A P_{i} center in tetragonal ordered Mg0.5Zn0.5Se in P-4m2, No. 115 (ordered alloy) was studied in r2SCAN+rVV10 (remark: the guest may have taken a host atom's site), where its nearest-neighbour P–Se distance, charge state +3 equals 2.29 Å.